First-principles data

Task: estimate the r²SCAN+rVV10 result for BaSe₃ (space group P4mm).
Answer: formation energy per atom -1.2 eV/atom

Q: What does GW (G₀W₀@r²SCAN) give for Ga₂Al₄O₈(O₂) (space group Pnnm)?
A: The calculated minimum direct energy gap is 6.99 eV, the quasiparticle weight at the valence band maximum is 0.79, the CBM quasiparticle weight Z is 0.85, the calculated energy gap including spin-orbit interaction is 6.98 eV and the calculated E_g^dir (with SOC) is 6.99 eV.

Task: estimate the DFT-r2SCAN result for Cu2Zn7Ga2 (space group C2/m).
Answer: CIELAB lightness 91, a* (CIELAB colour) -1, yellowness (b*) -2 and CIELAB chroma 2

Q: What does DFT-r2SCAN give for Ca3ScAl8 (space group R3m)?
A: The Ca 3d contribution to N(E_F) in states per eV per Ca atom is 0.38, the Sc 3d contribution to N(E_F) in states per eV per Sc atom is 0.98 and the Al 3p contribution to N(E_F) in states per eV per Al atom is 0.28.

Task: estimate the r²SCAN+rVV10 result for RhI2Br (space group C2/m).
Answer: in-plane m_e* 1.2 m_e, electron DOS mass m_de 1.7 m_e, effective density of states at the conduction band edge at room temperature 5.3e+19 cm⁻³, spacing of the two lowest CBs 0.19 eV, hole effective mass m_p* 2.3 m_e and in-plane hole effective mass 2.2 m_e

Q: What does DFT-r2SCAN give for Ca₂PtCu₃Al₄ (space group P4̄m2)?
A: The first-neighbor distance r(Cu–Al) is 2.47 Å, the first-neighbor distance r(Pt–Al) is 2.47 Å and the first-neighbor distance r(Ca–Cu) is 3.17 Å.

Task: estimate the DFT-r2SCAN result for Sc₃FeB₇ (space group Cmcm).
Answer: single-crystal elastic constant C11 443 GPa, single-crystal elastic constant C12 80.9 GPa, single-crystal elastic constant C13 72.2 GPa, single-crystal elastic constant C22 398 GPa, single-crystal elastic constant C23 87.2 GPa and single-crystal elastic constant C33 486 GPa

Task: estimate the r²SCAN + SOC result for CaSnTeO₆ (space group P3̄1c).
Answer: magnitude of the valence-band spin splitting 0.00 meV, spin-splitting parameter α of the valence band 0.00 eV Å, CB spin splitting 0.00 meV and conduction-band spin-splitting coefficient α 0.00 eV Å

Q: What does DFT-r2SCAN give for Re₅Co₂P₁₂ (space group Pnnm)?
A: The resistivity–mean free path product along the worst axis is 103 ×10⁻¹⁶ Ω m².

Q: What does r²SCAN+rVV10 give for TlReOBr4 (space group C2/m)?
A: The V_zz(O) is 1.64 ×10²¹ V/m², the asymmetry parameter of the electric field gradient at O is 0.07, the magnitude of the O quadrupole coupling constant is 1.01 MHz and the frequency of the uppermost O NQR line is 0.304 MHz.

Task: estimate the DFT-r2SCAN result for Nb₈Sn (space group I4/mmm) (remark: metallic, and in good metals electrons carry most of the heat).
Answer: K/G 5.17, longitudinal sound velocity 4.93 km s⁻¹, sound velocity v_T (shear mode) 1.94 km s⁻¹, average acoustic velocity 2.19 km s⁻¹, Debye temperature 247 K and minimal lattice thermal conductivity (k_min) 0.70 W/(m K)

Task: estimate the DFT-r2SCAN result for CaYIn₄O₈ (space group R3m) (remark: metallic, and in good metals electrons carry most of the heat).
Answer: K/G 3.24, longitudinal sound velocity 5.67 km s⁻¹, sound velocity v_T (shear mode) 2.65 km s⁻¹, average acoustic velocity 2.98 km s⁻¹, Debye temperature 363 K and minimal lattice thermal conductivity (k_min) 1.0 W/(m K)